At the r²SCAN level, YPd2Ga3 (P6/mmm, no. 191) shows a solar absorptance of a flat surface of 39 %, a plasmonic figure of merit −ε′/ε″ at 800 nm of 0.14, a reflectance R at λ = 800 nm of 52 % and a daylight transmittance at a film thickness of 10 nm of 32 %. At the HSE level, LiZnI7 (P1, no. 1) shows a theoretical band gap of 2.15 eV.